Calculated properties

According to rev-vdW-DF2, Ni(CH2CHCH2)(CH2CCH2) adsorbed on the Si-terminated NiSi2(111) surface has a closest Ni(ads)–Si(surf) contact of 2.36 angstrom, a shortest Ni(adsorbate)–Ni(surface) bond length of 2.53 angstrom, a closest C(ads)–Si(surf) contact of 1.92 angstrom, a d_max(Ni-C) within the adsorbate of 2.29 angstrom and a maximum C–C bond distance in the adsorbate of 1.50 angstrom.
At the rev-vdW-DF2 level, Ni(CH2CHCH2)(CH2CCH2) adsorption on Ni-terminated δ-Ni2Si(100), axes ordered b < a < c shows a closest Ni(ads)–Si(surf) contact of 2.30 angstrom, a shortest Ni(adsorbate)–Ni(surface) bond length of 2.56 angstrom, a closest C(ads)–Ni(surf) contact of 2.00 angstrom, a maximum C–C bond distance in the adsorbate of 1.47 angstrom and a d_max(Ni-C) within the adsorbate of 2.01 angstrom.
According to rev-vdW-DF2, Ni(acac) adsorbed on Ni/Si-terminated NiSi(111) (acac: acetylacetonate) has a closest Ni(ads)–Si(surf) contact of 2.28 angstrom, a shortest Ni(adsorbate)–Ni(surface) bond length of 2.60 angstrom, a closest C(ads)–Si(surf) contact of 1.98 angstrom, a closest O(ads)–Si(surf) contact of 1.69 angstrom, a maximum C–C bond distance in the adsorbate of 1.54 angstrom and a d_max(C-O) within the adsorbate of 1.45 angstrom.